Computed values

Crystal	Space group	Case	Functional	Remark	Result
SiO₂/Si₀.₇₅Ge₀.₂₅(001) strained to Si	-	Si dangling bond (backed by two Si and one Ge, a centre of the Pb family) with added F near the interface, depth in Si₀.₇₅Ge₀.₂₅ = 0.9 Å, relative to interface 1	DFT-r2SCAN	one site in one model; the site was built around H, so may be tight; a lower structure may be missing; not checked against measurements	passivation energy referenced to molecular F₂ (negative = exothermic, E_F at mid-gap of Si₀.₇₅Ge₀.₂₅) -4.90 eV; defect passivation reaction energy from HF evolving 1/2 H₂, exothermic negative, E_F at midgap of Si₀.₇₅Ge₀.₂₅ -2.09 eV
4H-SiC	-	S incorporated on the C sublattice next to Mg incorporated on the Si sublattice (S_{C}–Mg_{Si}), 4H polytype, charge +1, spin 1/2, on the quasi-cubic site of C and the quasi-cubic site of Si, about C1 symmetry, nucleus: C with 3 Si at 1.85 to 1.87 Å and 1 Mg at 2.10 Å, with the most spin	DD-PBE0 on HSE06 geometries	-	isotropic ¹³C hyperfine coupling constant 34.0 MHz; b(¹³C) (where A∥ = a + 2b) 39.6 MHz; local spin population from Voronoi analysis 0.408 electrons
the reaction HCOOH* → COOH* + H* on Rh(211) precovered with 1.7 (Cp) per nm²	-	1.78 nm² cell	RPBE//rev-vdW-DF2	the barrier may be too high, as the path starts above the reactants' lowest state; the layer rearranges into a higher form than its reference, and a lower one may exist; the search may have missed a lower arrangement of the layer; the saddle is mainly another motion than the bond's breaking	activation energy from the adsorbed reactant 0.73 eV; activation energy of the reverse reaction from the separately adsorbed products 1.51 eV
(111)-oriented silicon passivated with one hydrogen atom on each topmost atom	-	ordered monolayer of the alkene C8H7F9 (Si-H* + R-CH=CH2 → Si-CH2CH2R*, R = 1H,1H,2H,2H-perfluorohexyl), surface density 2.23 molecules per nm², 2 in each cell	rev-vdW-DF2	-	total number of gauche linkages in the tails 0 per cell; average number of bonds to the surface 1 per molecule; average C(molecule)–Si(surface) bond distance 1.92 angstrom
PtAl₂	Fm3̄m	Ar bound to the Al vacancy, argon with 4 Pt and 6 Al in its coordination shell	DFT-r2SCAN	-	net Bader charge of argon -0.11 e; volume of the Ar atom's Bader basin 17.8 Å3
amorphous In-Ga-O with In:Ga = 3:1	-	Ga atom (bonded to 4 O at 1.82 to 1.90 Å), undefected host, quenched structure no. 5	DFT-r2SCAN	such values missed their lab check; a learned potential made the glass	quadrupole interaction constant C_Q of the ⁷¹Ga nucleus -10.2 MHz; asymmetry parameter of the nuclear quadrupole interaction 0.76
interstitial-type F defect near the boundary of non-crystalline Al₂O₃ on non-crystalline InGaZn₄O₇	-	site in a-Al₂O₃ at 5.3 Å from interface no. 1, coordinated by 2 Al in the +1 state and by 1 Al in the -1 state	HISS	one site in one model; includes a wider rearrangement of the stack; involves a charge at which the stack's own anions bond to each other; its depth differs with its charge; the same calculation in HSE06 missed its lab check	ε(+1/-1) − E_VBM, a-InGaZn₄O₇ 1.44 eV
HfO₂ (amorphous, 6.7 surface OH per nm²)	-	C atom (in a molecule with no bond to the surface; bonded to H, 2 C and Ru; one of 8 alike) of intact adsorbed Ru(EtCp)2, adsorbed at an areal density of 0.84/nm²	r2SCAN+rVV10	one small patch, and a learned potential made the glass	internuclear distance of the carbon-hydrogen bond 1.08 angstrom; carbon–carbon bond length 1.43 angstrom; internuclear distance of the carbon-ruthenium bond 2.19 angstrom; z coordinate relative to the highest non-hydrogen atom of the slab without adsorbate 1.6 angstrom
WN	Pm3̄m	La incorporated on the W sublattice (La_{W}), chemical-potential range limited by precipitation of the pure elements or by vacancies forming spontaneously, without other compounds as competing phases	optB86b-vdW on r2SCAN geometries	not checked against measurements	heat of solution of bulk lanthanum at the W-rich limit 3.89 eV; heat of solution of bulk lanthanum at the N-rich limit 2.81 eV
sapphire (Al₂O₃)	-	Se incorporated on the O sublattice (Se_{O}), charge +1, spin 1/2, about C2 symmetry, nucleus: O with 4 Al at 1.89 to 2.05 Å, 2.72 Å from the atom with the most spin, mean of 2 alike	DFT-HSE06	this charge is never the stable one	principal component of A(¹⁷O) with the smallest absolute value -20.5 MHz; principal component of A(¹⁷O) with the second-largest magnitude -20.6 MHz; largest-magnitude principal value of the ¹⁷O hyperfine tensor -59.8 MHz; core contribution to the ¹⁷O Fermi contact term 10.5 MHz
Ta₄N₅	I4/m	Ni interstitial (Niᵢ)	DFT-r2SCAN	not checked against measurements	heat of solution of Ni from bulk nickel 2.18 eV
In vacancy near the interface of Al₂O₃ on In-terminated InP(001)	-	1.2 Å into the InP from interface 1, the upper cation-terminated (001) face of InP against Al2O3, at a site bonded to 2 O + 2 P, Fermi level at the VBM of InP, against tetragonal In	HISS	one site in one model; the defect moves or rebonds away from this site; a charge may be bound only by the small cell; a hybrid's energy for a metal is a doubtful reference; not checked against measurements	E_f (q = +3) -0.11 eV; E_f (q = +2) 0.79 eV